Computed values

Task: estimate the r2SCAN+U+rVV10 shifted to the HSE06 gap result for orthorhombic cesium gallium titanium bromide Cs2GaTiBr6 (Immm, orthorhombic).
Answer: refractive index for 589 nm light polarised parallel to the a-axis 2.19, index of refraction for b-polarized light (589 nm) 2.18 and RI at 589 nm (along c) 2.17

Q: What does r2SCAN+rVV10 shifted to the HSE06 gap give for monoclinic C4H6CdN8S2 (P21/c, monoclinic)?
A: The index of refraction at 589 nm for light polarized 23° from the c-axis is 1.84, the index of refraction for b-polarized light (589 nm) is 1.94 and the 589 nm refractive index along an indicatrix axis inclined at 20° to a is 2.04.

Q: What does r2SCAN+rVV10 shifted to the HSE06 gap give for tetragonal K2SeBr6 (potassium hexabromoselenate(IV)) (P4/mnc, tetragonal)?
A: The n_⊥c (λ = 589 nm) is 2.64 and the RI at 589 nm (along c) is 2.59.

Task: estimate the r2SCAN shifted to the HSE06 gap result for monoclinic Nd(SO4)Cl (P21/c, monoclinic).
Answer: 589 nm refractive index along an indicatrix axis inclined at 13° to a 1.79, index of refraction at 589 nm for light polarized 37° from the c-axis 1.79 and index of refraction for b-polarized light (589 nm) 1.82

Q: What does r2SCAN+rVV10 shifted to the HSE06 gap give for monoclinic thallium holmium plutonium sulfide Tl3Ho2PuS6 (C2/m, monoclinic)?
A: The 589 nm refractive index along an indicatrix axis inclined at 28° to a is 2.57, the index of refraction at 589 nm for light polarized 11° from the c-axis is 2.59 and the index of refraction for b-polarized light (589 nm) is 2.59.

Q: What does r2SCAN+rVV10 shifted to the HSE06 gap give for C4H4BrCsN2O3 (P21/c)?
A: The index of refraction at 589 nm for light polarized 64° from the c-axis is 1.57, the 589 nm refractive index along an indicatrix axis inclined at 23° to a is 1.76 and the index of refraction for b-polarized light (589 nm) is 1.79.

Task: estimate the r2SCAN+U shifted to the HSE06 gap result for Cu2Co3O8 (P-1).
Answer: real part of the refractive index at 589 nm with the electric field 27° off the b axis 2.87, 589 nm refractive index along an indicatrix axis inclined at 46° to a 2.98 and index of refraction at 589 nm for light polarized 43° from the c-axis 3.08

Task: estimate the r2SCAN shifted to the HSE06 gap result for monoclinic strontium copper nitride SrCuN (C2/c, monoclinic).
Answer: index of refraction at 589 nm for light polarized 43° from the c-axis 3.01, 589 nm refractive index along an indicatrix axis inclined at 29° to a 3.34 and index of refraction for b-polarized light (589 nm) 3.29

Task: estimate the r2SCAN shifted to the HSE06 gap result for Na2AcPuO6 (P21/c).
Answer: index of refraction at 589 nm for light polarized 20° from the c-axis 2.20, 589 nm refractive index along an indicatrix axis inclined at 54° to a 2.21 and index of refraction for b-polarized light (589 nm) 2.22

Q: What does r2SCAN shifted to the HSE06 gap give for rhombohedral sodium indium tin sulfide Na3In3SnS8 (R-3m, rhombohedral)?
A: The n_⊥c (λ = 589 nm) is 2.50 and the RI at 589 nm (along c) is 2.35.

Task: estimate the r2SCAN+rVV10 shifted to the HSE06 gap result for trigonal Nb3SeBr7 (P3m1, trigonal).
Answer: n_⊥c (λ = 589 nm) 2.45 and RI at 589 nm (along c) 3.07

Q: What does r2SCAN+rVV10 shifted to the HSE06 gap give for monoclinic HgRuBr2F4 (C2/m, monoclinic)?
A: The index of refraction for b-polarized light (589 nm) is 1.95, the RI at 589 nm (along c) is 2.14 and the refractive index along a* (λ = 589 nm) is 2.48.

Q: What does r2SCAN+rVV10 shifted to the HSE06 gap give for monoclinic C8H7CuF3N4O4S (Cc, monoclinic)?
A: The index of refraction at 589 nm for light polarized 45° from the c-axis is 1.63, the 589 nm refractive index along an indicatrix axis inclined at 26° to a is 1.65 and the index of refraction for b-polarized light (589 nm) is 1.71.

Task: estimate the r2SCAN shifted to the HSE06 gap result for Na2Y2B2TeO10 (P21/c).
Answer: refractive index at 589 nm for light polarized nearly perpendicular to the ab plane 1.76, index of refraction for b-polarized light (589 nm) 1.77 and 589 nm refractive index along an indicatrix axis inclined at 4° to a 1.78

Task: estimate the r2SCAN shifted to the HSE06 gap result for Na2InAcF8 (P2/m).
Answer: index of refraction at 589 nm for light polarized 22° from the c-axis 1.47, index of refraction for b-polarized light (589 nm) 1.49 and 589 nm refractive index along an indicatrix axis inclined at 24° to a 1.49

Q: What does r2SCAN+rVV10 shifted to the HSE06 gap give for triclinic C2H8Br3CuNO (P-1, triclinic)?
A: The real part of the refractive index at 589 nm with the electric field 31° off the b axis is 1.70, the 589 nm refractive index along an indicatrix axis inclined at 54° to a is 2.08 and the index of refraction at 589 nm for light polarized 35° from the c-axis is 2.27.